- wurtzite BeO (P63mc), Zn on Be's site: DD-RSH-CAM closest zinc–oxygen distance, charge state +2 1.80 Å, off-center distance of the Zn dopant, charge state +2 0.19 Å, closest zinc–oxygen distance, charge state +1 1.84 Å, off-center distance of the Zn dopant, charge state +1 0.19 Å, closest zinc–oxygen distance, charge state 0 1.88 Å, off-center distance of the Zn dopant, charge state 0 0.01 Å
- gaseous CrF5, name: chromium pentafluoride: binary-encounter-Bethe (BEB) theory on Hartree-Fock orbitals with an ωB97M-V threshold (remark: not checked against measurements; Hartree-Fock's electronic state may differ from DFT's) 200 eV total electron ionisation (EI) cross-section 7.01 Å², 500 eV total electron ionisation (EI) cross-section 4.87 Å², 1000 eV total electron ionisation (EI) cross-section 3.17 Å²
- a free-standing (011) film of 8 cation layers cut from polar orthorhombic (Pca21) Hf0.5Zr0.5O2, polar axis c, Hf and Zr in alternate planes, 1×2 cell, with 3 × (OH⁻ added on the positive face and H⁺ added on the negative face) per 75 Å² cell: r2SCAN+rVV10 (remark: not checked against measurements; it may have no barrier to the lower form; sensitive to the arrangement of H; only metastable; the k-mesh can miss a band edge) ionization energy at the positive polar face 6.65 eV, ionisation potential at the negatively polarised face 6.57 eV, electron affinity (EA) on the face with positive polarisation charge 2.43 eV, EA (negative polar face) 2.36 eV, calculated band gap (counting any surface states) 4.22 eV
- [TeCl5]- (solvent: water), dist. sq. pyramidal, mult. = 1: ωB97M-V/SMD//B3LYP-D4 with no outer waters E_HOMO -9.305 eV, LUMO energy (may be a diffuse state) -1.157 eV, ΔE_solv (continuum model) -179.4 kJ mol⁻¹, μ about the COM 1.04 D
- H interstitial in amorphous Ga-Zn-O (Ga:Zn = 1:2), site-averaged, O coordinated to 3 Ga: DFT-r2SCAN (remark: a learned potential made the glass; not checked against measurements) E − ⟨E⟩ over O sites at q = +1 0.04 eV
- isolated P atom on suspended pristine monolayer h-BN, saddle-point configuration for penetration: r2SCAN+rVV10 (remark: bonds of the sheet break open; the guest pulls one of the sheet's atoms from its place) strain energy of the sheet 10.97 eV, net spin moment 1 Bohr magnetons
- hydroxylated monoclinic HfO2(-111), with 2.3 terminal OH and 2.3 bridging OH per nm², then modified (OH replaced by Cl: 0.8 per nm²), recoil ejection of Cl from the surface, outermost Cl atom with 3 Cl-Hf bonds to the surface, recoil along the outward surface normal, 1.31 nm² cell, 0 K: DFT-r2SCAN (remark: not checked against measurements) frozen-geometry removal energy E_rem of neutral Cl 5.51 eV
- individual N atom on the (110) surface of Cu: r2SCAN+rVV10 nearest-neighbour distance to Cu at the preferred adsorption site 1.94 Å, adatom height at the lowest-energy site, relative to the outermost atom of the clean surface 0.51 Å, net atomic charge from Bader analysis at the most stable site -1.17 e, magnitude of the adatom's Hirshfeld magnetic moment (spin only) at the lowest-energy site 0.00 Bohr magnetons
- step WF6* + Si* → WF5* + SiF* on the Si-terminated (112) facet of the tetragonal phase of WSi2: harmonic transition-state theory on r2SCAN+rVV10//rev-vdW-DF2 (remark: the same calculation in rev-vdW-DF2 missed its lab check on barriers; the surface itself rearranges; DFT didn't follow the whole path) log10 of the site-normalized backward rate constant in s⁻¹ at unit coverages, 300 °C -4.3
- bare Ru(0001) surface, reaction C2H3O2* + NH3 → AcOH + NH2* at a full inhibitor layer of acetic acid (bound by AcOH → C2H3O2* + ½ H2; 7.6 per nm²), lateral cell area 1.57 nm², under 10 Pa of gas: transition-state theory on optB88-vdW//r2SCAN+rVV10 (remark: r2SCAN+rVV10 missed its lab check on layers' densities and losses; includes a rearrangement of the surface) Arrhenius activation energy at 250 °C, relative to the adsorbed state 1.24 eV, lg(k/s⁻¹) for the reaction starting from the adsorbed state, 250 °C 1.9
- w-aluminium nitride, point defect W_{Al}, isotropic average, defect density 1e20 cm-3, +1 charge state, 2 unpaired spins, electron-phonon scattering not included: HSE06 (partly with r2SCAN force constants) + T-matrix and Boltzmann transport (remark: the same calculation in r2SCAN missed its lab check on dopants that give free carriers; the defect's scattering is probably a little low; leaves out scattering by the defect's spin or reorientation) lattice thermal conductivity at 300 K with a boundary scattering length of 20 nm 28.4 W/mK, lattice thermal conductivity at 300 K with a boundary scattering length of 100 nm 56.0 W/mK, lattice thermal conductivity at 300 K with a boundary scattering length of 1000 nm 79.0 W/mK
- the reaction NbF5* + SiCl3* → NbF4* + SiCl3F* on Si-terminated NbSi2(10-12): rev-vdW-DF2 (remark: this method puts whole depositions too far uphill) reaction energy at infinite separation of the adsorbed species -0.17 eV
- a-SiBCN containing 8 at.% H (Si28B24N54C8H10 cell), one CH4 molecule: rev-vdW-DF2 on r2SCAN+rVV10 geometries (remark: not checked against measurements; the glass is a bond-switching model; for the intact gas, which may also react with the glass) median of ETS − E_gas for permeation over 5 cells (TS: highest point of the easiest path through the glass, gas: free-gas reference state) 2.09 eV
- IGZO (R3m, rhombohedral), point defect Y_{In}, ordered supercell, charge state 0, 1E+20 defects/cc, isotropic average: r2SCAN + T-matrix and Boltzmann transport (remark: this method missed its lab check; the real, disordered material conducts heat much less well) κL (300 K, defect mass perturbation only) 24.5 W/mK, phonon thermal conductivity at 300 K with defect-induced force-constant changes but no mass difference 24.0 W/mK
- H-terminated Si(100)-(2×1) (one H per dimer atom), etch step (*Si)2(*SiH)SnF + HF(g) → (*Si)2SnF2 + *SiH2 (HF breaking the Sn-Si dimer bond; Sn in place of the reacting Si atom), lateral cell size: 1.18 nm²: HSE06-D3(BJ)//r2SCAN+rVV10 (remark: its k-points omit Γ, so the gap may be too wide) calculated HOMO–LUMO gap of the thin slab before the step, including surface states 2.04 eV, slab valence band maximum (VBM) including surface states, relative to vacuum, before reaction -5.84 eV, slab conduction band minimum (CBM) including surface states, relative to vacuum, before reaction -3.80 eV, calculated thin-slab energy gap at the reaction saddle point, taking surface states into account 2.07 eV, calculated electronic gap of the thin slab model with surface-bound products, counting surface states 2.08 eV
- bare Ge(100), with buckled dimers (p(2×2)), surface Ge atom (bonded to 3 Ge, and to N of the adsorbate; 0.6 Å below the adsorbate-free surface's top heavy atom) beside intact adsorbed pyridine, coverage 0.78 per nm²: r2SCAN+rVV10 d_min(Ge–Ge) 2.47 Å, largest bond length d(Ge–Ge) 2.57 Å, Ge–N bond length to the adsorbate 2.04 Å
- bare Mo(110) surface, tricarbonyl(cycloheptatriene)molybdenum adsorbed on a full inhibitor layer of ethanol (bound by EtOH → C2H5O* + ½ H2; 5.9 per nm²), lateral cell area 1.54 nm², under 10 Pa of gas: transition-state theory on rev-vdW-DF2//r2SCAN+rVV10 (remark: not checked against measurements; it binds more strongly between the inhibitors; with estimated vibrations) log10 of the equilibrium fractional coverage by the intact molecule at 250 °C, ignoring reactions -9.9
- native copper oxide modeled as Cu2O(100) with 5.6 bridging OH nm⁻², reaction Ru(EtCp)(NC4H4) → C11H12NRu* + H* (by C-H scission; Ru(EtCp)(NC4H4) = (ethylcyclopentadienyl)(pyrrolyl)ruthenium), lateral cell area 1.43 nm², under 10 Pa of gas: transition-state theory on r2SCAN+rVV10 (remark: this method missed its lab check on sticking probabilities; a by-product's leaving isn't counted; the product can fall back, so it assumes a further step that takes 1 s; with estimated vibrations) log10 of the site-normalised net rate (s⁻¹) at 150 °C, parallel reactions not considered -7.7, log10 of the site-normalised net rate (s⁻¹) at 250 °C, parallel reactions not considered -9.0, log10 of the site-normalised net rate (s⁻¹) at 350 °C, parallel reactions not considered -9.8, log10 of the site-normalised net rate (s⁻¹) at 450 °C, parallel reactions not considered -10.5
- interstitial C near SiO2 on the (0001) and (000-1) faces of 4H-SiC, a-SiO2/4H-SiC(000-1) C-face, interface 2, 4.5 Å into the a-SiO2, q = +2: 1 O + 1 Si neighbours, q = -2: 1 O + 2 Si neighbours: DFT-HSE06 (remark: one site in one model; shallow levels aren't counted; includes a wider rearrangement of the stack) trap charge state in equilibrium with EF at Ev of 4H-SiC 1 e, stable charge state for EF at the 4H-SiC conduction band minimum -1 e
- gaseous In(SiMe3)Cl2⁺, doublet, cation of: dichloro(trimethylsilyl)indium: ωB97X-D3(BJ) zero-point vibrational energy 3.086 eV
- CN on C-precovered Ir(111) (3.9 C/nm²), periodic surface cell of 1.03 square nanometres: rev-vdW-DF2 (remark: the search may have missed a lower arrangement of the layer) net adsorbate charge (Bader partitioning of the electron density) -0.41 e, ΔWF on adsorption 0.92 eV, ω_max of the adsorbate (harmonic) 2099 cm-1
- aqueous conversion of [MnF(OH)(H2O)4] (octahedral, sextet) to [MnF(OH)(H2O)2] (tetrahedral, sextet), mass-balanced with liquid-phase water: r2SCAN-D4/SMD//B3LYP-D4 with no outer waters (remark: not checked against measurements) standard Gibbs energy change at 25 °C 0.1 kJ mol⁻¹
- antimony-doped SiGe (F-43m) with a dopant concentration of 8.7×10²⁰ atoms/cm³ (3.7% of the germanium replaced), ordered alloy, neutral dopants in a periodic supercell, undoped r2SCAN lattice parameters, without SOC: TASK on r2SCAN geometries (remark: not checked against measurements) εF − εc for the undoped host with a jellium background at matched electron concentration 0.263 eV
- perovskite SrTiO3 containing 1 Sr vacancy and 2 interstitial H per 4 formula units, zero-stress geometry with Cm symmetry, lowest-energy atomic arrangement found, axes chosen so that apc ≤ bpc ≤ cpc: DFT-PBEsol (remark: the same calculation in PBEsol on the r2SCAN+rVV10 structure missed its lab check) ε∞ along a 5.45, high-frequency relative permittivity ε∞ in the b direction 5.84, optical dielectric constant along the c axis 5.00
- amorphous SiO2 with 4.1 OH groups/nm², C atom (in a molecule with no bond to the surface; bonded to H, O and C) of intact adsorbed benzaldehyde, surface concentration Γ = 0.69 nm⁻²: r2SCAN on r2SCAN+rVV10 geometries (remark: one small patch, and a learned potential made the glass; the surface is metastable, as it has a lower form; at best metastable, as a reacted form is lower) initial-state Bader charge of C (no core hole) 0.90 e, Bader charge on C in the core-hole state, including the charge of the hole -0.21 e, increase in the adsorbate's Bader electron population with the core hole (an overestimate of the charge transfer) 0.09
- SrSnO3 crystallized in a perovskite lattice, (110)-oriented film under -2% biaxial strain, Pnma phase, pseudocubic axes with a ≤ b: DFT-PBEsol (remark: the same calculation in r2SCAN+rVV10 missed its lab check; r2SCAN+rVV10 missed a lab check of how strain shifts anatase's soft mode) soft TO mode frequency for E ∥ a 213 cm-1, frequency of the soft mode polarized along b 213 cm-1, c-axis soft-mode frequency 153 cm-1, proportion of the ionic dielectric response along a arising from the soft phonon 0.14, soft-mode fraction of the ionic dielectric constant along b 0.14, soft-mode fraction of the ionic dielectric constant along c 0.29
- Al(C2H5)3 adsorbed on a NiAl(110) surface terminated by aluminum and nickel and already carrying 3.0 cyclopentadienyl ligands per square nanometer, periodic surface cell of 1.64 square nanometres: rev-vdW-DF2 intra-adsorbate Al–C bond length 2.00 Å, adsorbate C–C bond length 1.54 Å
- 4H-carborundum, point defect Be_{C}, substitutional site 2a, coordination number 4 with Si ligands, mean bond length at the site 1.89 Å: r2SCAN with HSE06 band edges (remark: an unsure finite-size correction; the host's gap may be too narrow) charge-state transition level (4+/3+) referenced to the VBM 0.75 eV, charge-state transition level (4+/3+) under the CBM 2.38 eV, charge-state transition level (3+/1+) referenced to the VBM 0.98 eV, charge-state transition level (3+/1+) under the CBM 2.16 eV
- surface-bound AlClI2 on aluminum-terminated θ-CuAl2(001): detailed balance with unit sticking on RPBE//rev-vdW-DF2 (remark: the same calculation in rev-vdW-DF2 missed its lab check on binding energies) log10 of the rate constant for desorption in s⁻¹ at 200 °C 4.1, log10 of the rate constant for desorption in s⁻¹ at 300 °C 6.3, log10 of the rate constant for desorption in s⁻¹ at 400 °C 7.8
- reaction of [NbOF3(OH)(H2O)]⁻ with HF in water to give [NbOF4(H2O)]⁻ and H2O: DLPNO-CCSD(T)/CBS//B3LYP-D4 plus ωB97M-V/SMD solvation with no outer waters (remark: not checked against measurements, and ωB97M-V/SMD's mean absolute error on binding constants is 8.1 log units) log Keq at 25 °C 8.4
- SrPt5 (P6/mmm), r2SCAN structure: DFT-r2SCAN Sharvin conductance per unit area through the (0001) plane 0.662 ×10¹⁵ S/m², Sharvin conductance per unit area through the (10-10) plane 0.483 ×10¹⁵ S/m², Sharvin conductance per unit area through the (11-20) plane 0.492 ×10¹⁵ S/m², Sharvin conductance per unit area through the (10-11) plane 0.650 ×10¹⁵ S/m²
- gas-phase reaction AsMe2(SMe) → AsMe2 + SMe: a collision-limit estimate on r2SCAN-D4//PBE0-D3(BJ) (remark: not checked against measurements) log10 of the upper limit to the high-pressure-limit rate constant (s⁻¹) at 200 °C -9.0, log10 of the upper limit to the high-pressure-limit rate constant (s⁻¹) at 300 °C -4.3, log10 of the upper limit to the high-pressure-limit rate constant (s⁻¹) at 400 °C -1.0